crystal & space group & system & theory & remark & ideal shear strength (first peak of the true stress) [GPa] & ratio of the ideal strength to the shear modulus \\
\hline
disilicon dinitride oxide & Cmc2$_1$ & sinoite-type, c < b < a setting, (100)[001] shear, all other stress components relaxed & r2SCAN & this method missed its lab check & 19.2 & 0.298 \\